According to r2SCAN+U, Ce4Li6F19 in I23, #197 has a NN Li–F separation of 1.89 Å and a NN Ce–F separation of 2.37 Å.